formula	symmetry	case	method	remark	result
glassy Ga₂O₃	-	O atom (neighbours Ga at 1.84 Å (which has 4 O), Ga at 1.84 Å (4 O), Ga at 1.90 Å (4 O)), defect-free melt-quenched model 6, after rearrangement to a lower-energy configuration, 1 eV broadening, energies calibrated against the measured peak of ZnO	r2SCAN with a full core hole	not checked against measurements; a learned potential made the glass	peak cross-section of the O K-edge absorption (the only peak) 1.41 Mb
otherwise H-terminated Si(001)-2×1	-	band of the Si-Cl stretch of Cl bonded to Si (one mode per cell) at the reacting site before the step Cl* + H* → HCl(g) (with one atom from each of two neighbouring top atoms that aren't dimerised (SiH-Cl and SiH-H); each site atom also has an outer H), cell covering 2.4 square nanometres	GGA-PBEsol	not checked against measurements	infrared intensity (per cell, field normal to the surface) 22 km/mol
monoclinic ZrO2	P21/c	Co on Zr's site, charge 0, spin 5/2, about C1 symmetry, nucleus: Zr with 7 O at 2.05 to 2.26 Å, 3.8 Å from the atom with the most spin	HSE	hardly checked against measurements for such a metal; the isotropic part is numerically unsure by about 3 MHz; the isotropic part lacks core polarization	isotropic ⁹¹Zr hyperfine coupling a -3.88 MHz
initially bare Ge(100), with buckled dimers (p(2×2)), then modified (added HCl: 4.7 per nm²)	-	recoil ejection of H from the surface, kick along the outward normal to the H atom, which has 1 H-Ge bond to the surface and lies 0.50 Å below the highest atom, 1.28 nm² cell at 0 K	r²SCAN	this method missed its lab check on differences between elements' cohesive energies	frozen-atom removal energy (to take neutral H far away with every atom frozen) 3.25 eV
C on N's site with added H near the interface of SiO2 on the polar faces of GaN	-	in the GaN, 3.9 Å away from interface 1 with SiO₂, gallium face (0001)	HSE	one site in one model	net spin moment (charge state 0) 0.00 μB
reaction Mo(CH2CHCH2)Cp(CO)2* + H* → MoCp(CO)2* + CH3CHCH2* on Mo(110) precovered with 4.6 H per nm²	-	1.75 nm² of surface per periodic cell	harmonic transition-state theory on rev-vdW-DF2	this method missed its lab check on clean surfaces' barriers; a bond is so stretched that an adsorbate may be little more than its pieces; an adsorbed state may be short-lived; a lower path, on which other bonds change too, may exist; the barrier may be too low, as DFT didn't follow the whole path; DFT didn't follow the whole path; may be too fast, as any rise to the separated fragments isn't counted	log10 of the forward rate constant in s⁻¹ (200 °C, per site at unit coverages) 1.6; log10 of the forward rate constant in s⁻¹ (300 °C, per site at unit coverages) 3.6; log10 of the forward rate constant in s⁻¹ (400 °C, per site at unit coverages) 5.0
OH-terminated α-cristobalite SiO₂(101) bearing 4.9 single Si–OH groups per square nanometer	-	Sb atom (in a molecule with no bond to the surface; bonded to 3 O) of intact adsorbed Sb(OEt)3, adsorbate coverage of 0.61 per nm²	r2SCAN ΔSCF on r2SCAN+rVV10 geometries	not checked against measurements	initial-state part of the Sb 3d5/2 shift (relative to Sb bonded to 3 O in gaseous Sb(OEt)3) 0.72 eV
bromellite (BeO)	-	Li–vacancy complex (LiBe–VBe), most stable configuration of each charge state	HSE	not checked against measurements	lowest principal value of the elastic dipole (positive if it expands the crystal) (charge -1, Fermi level at the valence band top) 4.2 eV; middle principal value of the elastic dipole (positive if it expands the crystal) (charge -1, Fermi level at the valence band top) 12.6 eV; highest principal value of the elastic dipole (positive if it expands the crystal) (charge -1, Fermi level at the valence band top) 17.1 eV
baddeleyite-type HfO₂	-	Ba–Cu complex (Ba_Hf–Cuᵢ), charge -1, atom: Ba with 7 O at 2.36 to 2.62 Å and 1 Cu at 3.00 Å, part of the defect	PBEsol ΔSCF on r2SCAN geometries	such values missed their lab check, which had only other elements	core-level Ba 3d binding-energy shift (relative to Ba on Hf's site at charge -2) 0.28 eV
monoclinic ZrO₂, space group P21/c, doped with yttrium (12.5% of cation sites) and containing 3.12% compensating oxygen vacancies	-	lattice-matched to the polar phase's (001) plane under -2% biaxial strain, own minimum-energy orientation, cation disorder from a single Zr₂₈Y₄O₆₂ SQS	r2SCAN+rVV10	-	density 5.835 g/cm³; effective polar phonon frequency 355 cm-1
sapphire (Al₂O₃)	-	Y–Zr complex (YAl–ZrAl), charge -1, spin 1, about C1 symmetry, nucleus: O with 3 Al at 1.82 to 2.06 Å and 1 Y at 2.23 Å, 3.34 Å from the atom with the most spin	HSE	-	principal ¹⁷O hyperfine value (smallest in size) -3.09 MHz; principal ¹⁷O hyperfine value (middle in size) -3.32 MHz; principal ¹⁷O hyperfine value (largest in size) -7.54 MHz; core-polarization part of the isotropic ¹⁷O hyperfine coupling 0.85 MHz
Zn-Ti co-doped wurtzite AlN with 16.7% Zn and 16.7% Ti on the cation sites	-	Al₃₂Zn₈Ti₈N₄₈ SQS (one configuration), (0001) film strained biaxially by +1%, homogeneous +P to -P or reverse switching through the layered hexagonal structure	GGA-PBEsol	the same calculation in r2SCAN+rVV10 missed its lab check; real films switch at far lower fields	intrinsic coercive field from the path's steepest slope (forward) 21.5 MV/cm; intrinsic coercive field from the path's steepest slope (backward) 20.8 MV/cm
gaseous MgC4H10O in the saturated vapor over solid Mg4(OiPr)4(Me)4	-	molecular crystal in the P2/c structure, primitive cell of 2 formula units	r2SCAN+rVV10//rev-vdW-DF2	the same calculation in rev-vdW-DF2 missed its lab check on differences between like compounds; melting and decomposition are ignored	mole fraction (at the temperature where the vapor pressure is 1 Torr) 7.5e-14
gaseous BH(AsH3)	-	name: (arsine)hydridoboron	binary-encounter-Bethe (BEB) theory on G0W0 levels//ωB97X-D3(BJ)	not checked against measurements; a ground state's spin is unsure; a species has a lower, rearranged form	total electron-impact ionization cross section at 8 eV 0.182 Å²; total electron-impact ionization cross section at 10 eV 0.873 Å²; total electron-impact ionization cross section at 12 eV 1.48 Å²; total electron-impact ionization cross section at 15 eV 2.53 Å²; total electron-impact ionization cross section at 20 eV 4.62 Å²; total electron-impact ionization cross section at 30 eV 7.11 Å²
perovskite-type CaTiO₃ in which sodium replaces 4 of the calcium atoms and niobium replaces 4 of the titanium atoms in 8 formula units	-	one SQS realization, zero-stress geometry, s.g. P1	r2SCAN+rVV10	not checked against measurements	mean bond length of Ca 2.459 Å; shortest bond of Ca 2.307 Å; effective coordination number of Ca 7.8; largest displacement of Ca from its ideal site 0.35 Å; mean bond length of Na 2.527 Å; shortest bond of Na 2.313 Å
In₃AlAs₄	#215	Sr substituting for Al (SrAl), ordered alloy	r2SCAN+rVV10 with HSE06 band edges + a polaron self-interaction correction	spin-orbit coupling matters here, and is left out; may be too deep; this method missed its lab check	transition level above valence band (0/-1) 0.38 eV; transition level below conduction band (0/-1) 0.66 eV
bare rutile GeO2(110)	-	top Ge atom (originally bonded to 5 O) carrying 2 hfac (the surface has 2 H on its O atoms), 1.43 nm² cell	r2SCAN+rVV10	a state may be metastable; sensitive to the slab's thickness	Bader charge of the Ge atom 2.60 e; total Bader charge of the ligands -1.35 e; outward displacement of the Ge atom 1.78 Å; length of the Ge atom's shortest bond to the surface 1.86 Å; number of the Ge atom's remaining bonds to the surface 3
Zn-doped GaSb (F-43m, 6.25% of Ga sites substituted, 1.1×10²¹ cm⁻³)	-	periodically arranged neutral impurities, cell dimensions from r2SCAN+rVV10 for the undoped crystal, no spin-orbit interaction	HSE06 on r2SCAN geometries	this method missed its lab check	computed change in the band gap on doping (between the host-like band edges) -0.005 eV
reaction CH₃* → CH₂* + H* on Si-terminated PtSi(011) (axes b < a < c) precovered with 15.8 Si per nm²	-	1.58 nm² of surface per periodic cell	rev-vdW-DF2	this method missed its lab check on clean surfaces' barriers; the barrier may be too high, as the path starts above the reactants' lowest state; the surface itself rearranges; the search may have missed a lower arrangement of the layer	energy of the transition state less that on the clean surface, both relative to the gas 0.44 eV
F-covered HfN(100) at a coverage of 9.8 F atoms/nm², starting from the clean surface	-	simulation cell with a 0.81 nm² cross-section parallel to the surface	r2SCAN+rVV10	a rebuilt layer, which a real surface needn't reach; r2SCAN+rVV10's magnetism here may be an artefact	mean Bader charge before the modification (lifted surface Hf bonded to 5 F of the added atoms) 2.04 e; mean Bader charge after the modification (lifted surface Hf bonded to 5 F of the added atoms) 2.83 e
amorphous In-Ga-O with In:Ga = 1:2	-	O atom (neighbours Ga at 2.05 Å (which has 5 O), In at 2.13 Å (4 O), Ga at 2.14 Å (6 O), In at 2.17 Å (6 O)), defect-free, melt-quenched sample 1, broadened by 1 eV, energy scale aligned to the experimental peak of ZnO	r2SCAN with half a core hole	such values missed their lab check; a learned potential made the glass	onset of the O K-edge absorption (where the cross-section reaches 0.25 Mb) 531.57 eV; centroid of the O K-edge absorption (over 528 to 548 eV) 538.66 eV; peak energy of the O K-edge absorption (1st of 3 peaks) 533.8 eV; peak energy of the O K-edge absorption (2nd of 3 peaks) 535.4 eV; peak energy of the O K-edge absorption (3rd of 3 peaks) 538.8 eV
amorphous multicomponent oxide with In, Ga and Zn cations in a mole ratio of 1:4:1	-	O atom (neighbours Ga at 1.84 Å (which has 4 O), Zn at 1.99 Å (4 O), In at 2.11 Å (6 O); 2.58 Å from the defect) at an O vacancy (charge 0; the missing O was bonded to 2 Ga and 1 Zn; nearest metals Ga at 1.5 Å, Ga at 1.6 Å, Zn at 2.2 Å, Zn at 3.6 Å and Zn at 3.6 Å), spectrum broadened by 1 eV, photon energies calibrated using the experimental ZnO peak	r2SCAN with a full core hole	such values missed their lab check; a learned potential made the glass	onset of the O K-edge absorption (where the cross-section reaches 0.25 Mb) 531.89 eV; centroid of the O K-edge absorption (over 528 to 548 eV) 538.55 eV; peak energy of the O K-edge absorption (1st of 4 peaks) 533.6 eV; peak energy of the O K-edge absorption (2nd of 4 peaks) 536.4 eV; peak energy of the O K-edge absorption (3rd of 4 peaks) 539.9 eV; peak energy of the O K-edge absorption (4th of 4 peaks) 544.0 eV
6-coordinate surface site on α-AlF₃(01-12)	-	reaction Al* + 3 F* + 3 HBr(g) → Al vacancy + AlBr3(g) + 3 HF(g) at a top Al atom (originally bonded to 6 F), simulation cell with a 1.92 nm² cross-section parallel to the surface	HSE06-D3(BJ)//r2SCAN+rVV10	r2SCAN+rVV10 missed its lab check on which materials etch	overall reaction energy per atom removed 5.69 eV
Ir(111) with no preadsorbed species	-	band of the C-H stretch of CH bonded to two C and Ir (2 modes per cell) at the reacting site after the step Pt(MeCp)Me3 → Pt(MeCp)Me2* + Me*, cell covering 1.0 square nanometres	r2SCAN+rVV10	such values missed their lab check in r2SCAN+rVV10; other bonds also changed, which the equation doesn't show; the product may have lower forms	harmonic wavenumber of the band's lowest mode 3025 cm-1; harmonic wavenumber of the band's highest mode 3036 cm-1
amorphous multicomponent oxide with In, Ga and Zn cations in a mole ratio of 2:1:3	-	O atom (bonded to 1 Ga and 3 Zn at 1.87 to 2.10 Å), sample 3, generated by quenching, no defect introduced	r2SCAN with semicore states	such values missed their lab check; a learned potential made the glass	quadrupole coupling C_Q of ¹⁷O -2.71 MHz
4H-SiC	-	Gd substituting for C (GdC), 4H structure, gadolinium relaxes away from the quasi-cubic carbon site, net charge +2, 1 electron unpaired	r2SCAN + T-matrix	not checked against measurements; the defect's scattering is probably a little low; a charged defect's resonance can depend on the cell's size; leaves out scattering by the defect's spin or reorientation	lowest resonant phonon-scattering frequency (sharp or broad, from the scattering phase shifts) 1.6 THz
InGaZnO₄	#10	Re substituting for Ga (ReGa), Ga and Zn ordered in rows, charge +2, spin 1, about Cs symmetry, nucleus: Zn with 4 O at 1.93 to 2.07 Å, 3.29 Å from the atom with the most spin, mean of 2 alike	HSE	the isotropic part lacks core polarization	isotropic ⁶⁷Zn hyperfine coupling a 5.24 MHz; axial ⁶⁷Zn hyperfine coupling b (A∥ = a + 2b) 0.25 MHz
dissociation of adsorbed SiH₂Cl₂ into SiHCl₂* and H* on Si-terminated WSi₂(112) (tetragonal phase) bearing 4.8 CH₃ per nm²	-	1.24 nm² of surface per periodic cell	harmonic transition-state theory on RPBE//rev-vdW-DF2	the surface itself rearranges; the saddle is mainly another motion than the bond's breaking	log10 of the reaction probability per collision from the gas (300 °C, if the layer doesn't block it) -22.2
Si₃H₈(a) + F(a) → SiH₃SiH₂SiH₂(a) + HF(a) reaction on the Si-terminated (10-11) slab of hexagonal MoSi₂	-	-	rev-vdW-DF2	this method missed its lab check; the surface itself rearranges	activation barrier from the separately adsorbed reactants 1.62 eV
rutile (TiO₂)	-	Tc substituting for Ti (TcTi), total magnetic moment 0 μB for q = +3 and 1 μB for q = +2	HISS	depends on the cell's size; the host also self-traps holes; such barriers missed their lab check, and real ones can be far lower	classical capture barrier from the configuration-coordinate curves (hole capture at charge +2) 0.00 eV; Marcus capture barrier (hole capture at charge +2) 0.00 eV
Si2Cl6 adsorbed on Si-terminated C54-TiSi2(111) precovered with 3.3 (Cp) per nm²	-	1.82 nm² cell	rev-vdW-DF2	-	net Bader charge on the adsorbate -0.02 e; work function change on adsorption -0.05 eV; highest harmonic wavenumber of the adsorbate 593 cm-1
CCHCHCC/RuAl(110) with mixed Al/Ru termination	-	-	RPBE//rev-vdW-DF2	the same calculation in rev-vdW-DF2 missed its lab check	formation energy (against CH4(g) and H2(g)) 7.17 eV